Computed values

Within DD-PBE0 + transition-state theory with r2SCAN prefactors, interstitial H in amorphous In-Zn oxide (In:Zn = 1:1) (remark: a learned potential made the glass; the activation energy is too high, to judge by measurements) is found to have a standard deviation over samples of the activation energy of the defect's diffusivity (charge +1, 100 to 400 °C) of 0.16 eV.
an O vacancy in amorphous In-Ga-Zn oxide (In:Ga:Zn = 1:3:2) was studied in HSE06 + transition-state theory with r2SCAN prefactors (remark: a learned potential made the glass; not checked against measurements), where its standard deviation over samples of the activation energy of the defect's diffusivity (charge +2, 100 to 400 °C) equals 0.22 eV.
H_i in a-Ga-Zn-O (Ga:Zn = 5:1) was studied in HSE06 (relaxed in HSE06) + transition-state theory with r2SCAN prefactors (remark: a learned potential made the glass; the activation energy is too high, to judge by measurements), where its standard deviation over samples of the activation energy of the defect's diffusivity (charge +1, 100 to 400 °C) equals 0.31 eV.
O vacancy in low-density a-InGaZnO4 (density 5.24 g/cm³) was studied in HISS + transition-state theory with r2SCAN prefactors (remark: a learned potential made the glass; not checked against measurements), where its standard deviation over samples of the activation energy of the defect's diffusivity (charge +2, 100 to 400 °C) equals 0.27 eV.
Within r2SCAN + transition-state theory, interstitial H in amorphous In-Ga-Zn oxide (In:Ga:Zn = 2:1:3) (remark: a learned potential made the glass; the activation energy is too high, to judge by measurements) is found to have a standard deviation over samples of the activation energy of the defect's diffusivity (charge +1, 100 to 400 °C) of 0.12 eV.
Within DD-PBE0 + transition-state theory with r2SCAN prefactors, an O vacancy in amorphous Ga-Zn oxide (Ga:Zn = 1:5) (remark: a learned potential made the glass; not checked against measurements) is found to have a standard deviation over samples of the activation energy of the defect's diffusivity (charge +2, 100 to 400 °C) of 0.17 eV.
vacant O site in amorphous In–Ga–Zn oxide (In:Ga:Zn = 3:2:1) was studied in HISS + transition-state theory with r2SCAN prefactors (remark: a learned potential made the glass; not checked against measurements), where its standard deviation over samples of the activation energy of the defect's diffusivity (charge +2, 100 to 400 °C) equals 0.22 eV.
H_i in a-In-Zn-O (In:Zn = 1:2) was studied in HSE06 + transition-state theory with r2SCAN prefactors (remark: a learned potential made the glass; the activation energy is too high, to judge by measurements), where its standard deviation over samples of the activation energy of the defect's diffusivity (charge +1, 100 to 400 °C) equals 0.13 eV.